{"compound": "trigonal Fe3CoPd2", "space_group": "#156", "method": "GGA-PBEsol", "remark": "doubtful: the run may have ended in a false, metastable or unconverged electronic or spin state", "density of states within about 0.2 eV of the Fermi level [states/eV per atom]": 1.616, "spin polarisation near the Fermi level [%]": -9.69, "largest spin moment on one atom [μB]": 2.743}
{"compound": "In", "space_group": "I-43d", "method": "WC", "density of states within about 0.2 eV of the Fermi level [states/eV per atom]": 0.523}
{"compound": "monoclinic ZrSnTe4", "space_group": "#10", "system": "+3% uniaxial strain along [001], other dimensions held", "method": "PBE+D3(BJ)", "density of states within about 0.2 eV of the Fermi level [states/eV per atom]": 0.471, "energy relative to the unstrained cell [meV/atom]": 5.183, "uniaxial stress, positive in tension [GPa]": 1.825}
{"compound": "monoclinic CoGe", "method": "GGA-PBEsol", "density of states within about 0.2 eV of the Fermi level [states/eV per atom]": 0.554}
{"compound": "VS2", "system": "2D form, +1.5% uniaxial strain along a shortest lattice vector, other dimensions held", "method": "DFT-LDA", "density of states within about 0.2 eV of the Fermi level [states/eV per atom]": 0.916, "spin polarisation near the Fermi level [%]": -9.30, "largest spin moment on one atom [μB]": 0.252}
{"compound": "VN", "space_group": "P-6m2", "system": "on the lattice of NbN", "method": "PW91", "remark": "doubtful", "density of states within about 0.2 eV of the Fermi level [states/eV per atom]": 0.203}
{"compound": "cubic Ga3Zn", "space_group": "#221", "system": "on the lattice of Au3Zn", "method": "GGA-PBEsol", "density of states within about 0.2 eV of the Fermi level [states/eV per atom]": 0.304, "mean Fermi velocity [10⁵ m/s]": 15.87}
{"compound": "monoclinic In2Ga2P3Sb", "space_group": "#6", "method": "GGA-PBE", "density of states within about 0.2 eV of the Fermi level [states/eV per atom]": 0.010}
{"compound": "CSi3", "space_group": "P3m1", "system": "-0.5% biaxial strain in the (0001) plane", "method": "GFN1-xTB (tight binding)", "density of states within about 0.2 eV of the Fermi level [states/eV per atom]": 0.138, "energy relative to the unstrained cell [meV/atom]": 0.656, "mean in-plane stress, positive in tension [GPa]": -1.121}
{"compound": "MoPt2-type VNi2", "method": "DFT-LDA", "density of states within about 0.2 eV of the Fermi level [states/eV per atom]": 0.868, "mean Fermi velocity [10⁵ m/s]": 3.454}
{"compound": "tetragonal NiGaZn2", "space_group": "#123", "system": "+1% biaxial strain in the (001) plane", "method": "GGA-PBEsol", "density of states within about 0.2 eV of the Fermi level [states/eV per atom]": 0.390}
{"compound": "orthorhombic FeCo3", "space_group": "#65", "method": "GGA-PBEsol", "density of states within about 0.2 eV of the Fermi level [states/eV per atom]": 0.991, "mean Fermi velocity [10⁵ m/s]": 3.107, "spin polarisation near the Fermi level [%]": -65.33, "largest spin moment on one atom [μB]": 2.490}